Simulation summary

electron-attachment-induced dissociation of gaseous IF into I⁻ and a neutral fluorine atom was studied in CCSD(T)//ωB97X-D3(BJ) (remark: not checked against measurements), where its thermochemical threshold at 0 K equals -0.23 eV.
Within DFT (PBEsol), Ge on the Al site in alpha-alumina (#167) (charge state -3, Ge relaxed off-center) is found to have a minimum principal value of the onsite force-constant tensor Φii of the germanium atom of 15.8 eV/Å², an on-site force constant of Ge along the intermediate principal axis of 16.3 eV/Å² and a Ge self-force constant along the stiffest principal axis of 16.3 eV/Å².
the IrSi(011) slab with one Ag atom substituted at the Ir site 0.6 Å below its Si-terminated surface (axis convention b < a < c) was studied in rev-vdW-DF2, where its height h of Ag above the top atoms of the bare surface equals -0.05 angstrom, its distance of Ag from the ideal lattice position equals 0.55 angstrom, its shortest Ag–Si distance equals 2.51 angstrom, its shortest Ag–Ir distance equals 2.81 angstrom, its net charge on silver (Bader partitioning) equals -0.08 e and its Δr_max (host atoms) equals 0.27 angstrom.
Hg substituting for Al at the Σ7 (321)[-111] symmetric tilt grain boundary in fcc Al (one Hg atom per 0.30 nm² of GB area, tension normal to the GB at 0 K, lateral lattice parameters fixed, 52-site bicrystal, minimum width 4.9 Å, GB spacing 14 Å) was studied in r2SCAN meta-GGA (remark: not checked against measurements; a rearranged structure's, as its atoms slid first; usually a few % past an instability), where its theoretical tensile strength (peak normal stress) equals 7.3 GPa.
gaseous AsCl3⁺ (doublet, cation of: arsenic trichloride) was studied in ωB97X-D3(BJ), where its harmonic vibrational wavenumber (mode 1 of 6, in increasing order) equals 153 cm^-1, its harmonic vibrational wavenumber (mode 2 of 6, in increasing order) equals 154 cm^-1, its harmonic vibrational wavenumber (mode 3 of 6, in increasing order) equals 186 cm^-1, its harmonic vibrational wavenumber (mode 4 of 6, in increasing order) equals 449 cm^-1, its harmonic vibrational wavenumber (mode 5 of 6, in increasing order) equals 500 cm^-1 and its harmonic vibrational wavenumber (mode 6 of 6, in increasing order) equals 500 cm^-1.
Within HSE06 hybrid DFT, V_O–F complex near the a-HfO₂/a-InGa₃Zn₂O₈ interface (0.1 Å from interface 2 on the amorphous HfO₂ side) (remark: one site in one model; the defect moves or rebonds away from this site; a lower structure may be missing; not checked against measurements) is found to have a fluorine binding energy (positive when bound, relative to the free atom) for EF at the top of the valence band of amorphous InGa₃Zn₂O₈ of 1.37 eV, a dissociation energy for release of a free F atom, EF at midgap of a-InGa₃Zn₂O₈ of 2.80 eV and a binding energy of F relative to a free F atom (positive if bound), Fermi level at the CBM of amorphous InGa₃Zn₂O₈ of 4.23 eV.
Within DFT (PBEsol), thallium solute at the Σ7 CSL symmetric tilt boundary (321)[1̄11] in fcc gold (solute coverage of one atom per 0.95 nm²) (remark: only its sign in r2SCAN was checked against measurements) is found to have a Rice-Wang embrittlement energy per solute atom, signed negative for embrittlers and positive for cohesion enhancers, solute at its lowest-energy site on either fracture surface of -0.95 eV.
the gas-phase dissociative electron attachment e⁻ + ZrCpBr2 → ZrBr2 + Cp⁻ was studied in ωB97M-V//ωB97X-D3(BJ) (remark: not checked against measurements), where its thermochemical threshold at 0 K equals 3.03 eV.
C₂H₆(a) → C₂H₅(a) + H(a) on the Si-terminated (111) face of NiSi₂ was studied in rev-vdW-DF2 (remark: not checked against measurements), where its reaction energy for separately adsorbed reactants and products equals -0.42 eV.
Within B2GP-PLYP-D3(BJ)//ωB97X-D3(BJ), gaseous TaClBr⁻ (triplet, anion of: bromochlorotantalum) (remark: the singlet is spin-contaminated, so the true gap is probably about twice this; a ground state's spin is unsure) is found to have an electronic energy difference (singlet minus triplet) of 0.21 eV.
Within r2SCAN with HSE06 band edges, interstitial As in magnesium aluminate spinel (#227) (remark: a lower state may be missing; an unsure finite-size correction) is found to have a zero-phonon transition energy for electron capture by the q = +3 defect of 3.61 eV, a reorganization energy for electron capture by the q = +3 defect of 2.50 eV, an average vibrational quantum for electron capture by a centre of charge +3 of 54 meV, a classical barrier for nonradiative electron capture in the +3 charge state of 0.12 eV and a luminescence band width at room temperature for capture of an electron by the defect with charge +3 of 0.98 eV.
Within r2SCAN+rVV10, an S atom (in COS; bonded to C, and to Si of the surface) of reacted COS (inserted into a surface Si-Si bond) on H-covered Si(100)-p(2×1) with all dimers doubly occupied (one H per dimer Si) (at a coverage of 0.85/nm²) (remark: other products may be lower) is found to have a sulfur–carbon bond length of 1.82 angstrom, a bond length between adsorbate S and surface Si of 2.16 angstrom and a height relative to the topmost heavy atom of the surface before adsorption of 1.9 angstrom.
Within r2SCAN meta-GGA, Rh self-diffusion along the coincidence interface of Rh(111) with Ti-terminated TiN(111) (matched at 16:13 surface cells, rotated by 13.9°, TiN strained by -0.4% and -0.4%) (remark: this method missed its lab check; an idealized interface) is found to have an Em^vac along [1̄01] for Rh of 1.80 eV, an Em^vac along [12̄1] for Rh of 1.80 eV, an Em of the Rh self-interstitial along [1̄01] of 1.42 eV and an Em of the Rh self-interstitial along [12̄1] of 1.42 eV.
An O atom (bonded to 2 In and 1 Zn; to 2 In and 1 Ga without the defect; 1.68 Å from the defect) at interstitial H (charge -1; as a hydroxyl; nearest metals Ga at 2.6 Å, In at 2.7 Å, In at 2.8 Å, In at 2.9 Å and Zn at 2.9 Å) in amorphous In-Ga-Zn oxide (In:Ga:Zn = 1:4:1) was studied in r2SCAN meta-GGA (remark: such values missed their lab check; a learned potential made the glass; metals trap two of the electrons, and in HSE06 such forms are almost never as stable as charge +1; includes a lasting rearrangement of the glass), where its ¹⁷O C_Q equals 3.15 MHz and its asymmetry parameter η of the electric field gradient tensor equals 0.26.
Within scalar-relativistic r2SCAN, an isolated pair of neutral Ga and Tl atoms (lowest electronic state found, the interaction energy over the bare nuclei's repulsion) (remark: not checked against measurements; lacks spin-orbit coupling, which matters here) is found to have a screening function Φ(R = 1.1 Å) of 0.00404, a screening function Φ(R = 1.2 Å) of 0.00278, a screening function Φ(R = 1.3 Å) of 0.00191, a screening function Φ(R = 1.4 Å) of 0.00131, a screening function Φ(R = 1.5 Å) of 0.000895 and a screening function Φ(R = 1.6 Å) of 0.000599.
Within a collision-limit estimate on ωB97M(2)//PBE0-D3(BJ), the gas-phase reaction NbF → Nb + F (remark: not checked against measurements; spin-orbit coupling is treated only roughly) is found to have a log10 of an upper bound on the high-pressure rate constant in s⁻¹ at 200 °C of -47.7, a log10 of an upper bound on the high-pressure rate constant in s⁻¹ at 300 °C of -36.8 and a log10 of an upper bound on the high-pressure rate constant in s⁻¹ at 400 °C of -29.0.